Simulation summary

At the r²SCAN+D3(BJ) level, ZnTe in No. 216 ((001) biaxial strain, ε = -0.5%) shows a strain energy of 0.426 meV atom⁻¹ and an average in-plane normal stress (+ tensile, − compressive) of -0.355 GPa.
According to LDA, WMoO₄ in No. 187 (uniaxially strained by -0.5% along [11̄00]) has a strain energy of 0.399 meV atom⁻¹ and a tension-positive uniaxial stress of -2.417 GPa.
At the PET-MAD-S 1.6 (machine-learned potential) level, Ba₂TiSi₂O₈ in No. 100 ((100) biaxial strain, ε = -1.5%) shows a strain energy of 2.886 meV atom⁻¹ and an average in-plane normal stress (+ tensile, − compressive) of -2.138 GPa.
At the PET-MAD-S 1.6+D3(BJ) (machine-learned potential) level, wurtzite SiC (uniaxially strained by -2% along [11̄00]) shows a strain energy of 5.613 meV atom⁻¹ and a tension-positive uniaxial stress of -8.868 GPa.
At the GGA-PBEsol level, Ge₃Si in No. 156 ((0001) biaxial strain, ε = -1.5%) shows a strain energy of 6.062 meV atom⁻¹ and an average in-plane normal stress (+ tensile, − compressive) of -2.978 GPa.
At the GGA-PBE level, Tl₉Sb₂AsS₉ in No. 156 ((112̄0) biaxial strain, ε = +2%) shows a strain energy of 1.215 meV atom⁻¹ and an average in-plane normal stress (+ tensile, − compressive) of 0.344 GPa.
According to MACE-MPA-0+D3(BJ) (machine-learned potential), CaMg₂PBi in No. 156 ((112̄0) biaxial strain, ε = +1.2%) has a strain energy of 1.745 meV atom⁻¹ and an average in-plane normal stress (+ tensile, − compressive) of 0.919 GPa.
At the rev-vdW-DF2 level, C in No. 166 (uniaxially strained by +0.5% along [11̄00]) shows a strain energy of 0.667 meV atom⁻¹ and a tension-positive uniaxial stress of 4.923 GPa.
According to PET-OMAD-S (machine-learned potential), Mg₆S₃Te₂Se in No. 157 ((0001) biaxial strain, ε = +1%) has a strain energy of 1.084 meV atom⁻¹ and an average in-plane normal stress (+ tensile, − compressive) of 0.655 GPa.
According to PET-MAD-S 1.6 (machine-learned potential), WMo3N4 in P-3m1 (+1% uniaxial strain along [1-100]) has a strain energy of 0.958 meV atom⁻¹ and a tension-positive uniaxial stress of 3.148 GPa.
At the GGA-PBE level, cubic CsSnI3 in Pm-3m (-0.8% biaxial strain in the (111) plane) (remark: doubtful) shows a strain energy of 0.403 meV atom⁻¹.
According to MACE-MPA-0 (machine-learned potential), V₂NbTa₂C₅ in No. 71 (uniaxially strained by -1.2% along [010]) has a strain energy of 2.970 meV atom⁻¹ and a tension-positive uniaxial stress of -7.707 GPa.
According to PET-OMat-S+D3(BJ) (machine-learned potential), beta-BiI (uniaxially strained by +1% along [100]) has a strain energy of 0.163 meV atom⁻¹ and a tension-positive uniaxial stress of 0.132 GPa.
According to PET-MAD-S 1.6 (machine-learned potential), Li₂TaNbO₆ in No. 146 (under +0.75% shear between [112̄0] and [0001]) has a strain energy of 0.098 meV atom⁻¹ and a shear stress component of 0.470 GPa.
According to PET-OMAD-S (machine-learned potential), HfZrO₄ in No. 7 ((100) biaxial strain, ε = -0.75%) has a strain energy of 1.538 meV atom⁻¹ and an average in-plane normal stress (+ tensile, − compressive) of -2.848 GPa.
At the Stillinger-Weber (force field) level, Zn3SeTe2 in I-4m2 (+1.2% uniaxial strain along [001]) shows a strain energy of 0.660 meV atom⁻¹ and a tension-positive uniaxial stress of 0.669 GPa.
According to GGA-PBE, Re₃B in No. 63 (uniaxially strained by -1.6% along [100]) (remark: doubtful) has a strain energy of 4.389 meV atom⁻¹.
According to PET-MAD-S 1.6 (machine-learned potential), η-AuSn₄ in No. 68 ((100) biaxial strain, ε = -2.4%) has a strain energy of 8.139 meV atom⁻¹ and an average in-plane normal stress (+ tensile, − compressive) of -2.147 GPa.
At the MACE-MPA-0+D3(BJ) (machine-learned potential) level, Ga₂Al₃P₂As₃ in No. 160 (uniaxially strained by +3% along [11̄00]) shows a strain energy of 6.300 meV atom⁻¹ and a tension-positive uniaxial stress of 3.128 GPa.
At the rSCAN level, a sheet of Bi2S3 (+1.2% biaxial strain in its plane) shows a strain energy of 2.275 meV atom⁻¹ and a mean normal membrane stress (tension positive) of 1.152 N/m.
According to PET-OMAD-S (machine-learned potential), a sheet of TiZr2S6 (+2.4% uniaxial strain in its plane, at right angles to a shortest lattice vector, other dimensions held) has a strain energy of 4.563 meV atom⁻¹ and a uniaxial stress (tension positive) of 1.648 N/m.
According to MACE-MPA-0 (machine-learned potential), Heusler Co₂MnGa in No. 225 (uniaxially strained by -0.75% along [110]) has a strain energy of 0.502 meV atom⁻¹ and a tension-positive uniaxial stress of -1.802 GPa.
At the CHGNet 0.3.0 (machine-learned potential) level, W₄Mo₃N₇ in No. 187 ((112̄0) biaxial strain, ε = +1.2%) shows a strain energy of 3.714 meV atom⁻¹ and an average in-plane normal stress (+ tensile, − compressive) of 4.717 GPa.
At the GGA-PBEsol level, CdZnS₂ in No. 156 (+2% uniaxial deformation along [0001], cell otherwise fixed) shows a strain energy of 3.009 meV atom⁻¹ and a tension-positive uniaxial stress of 2.479 GPa.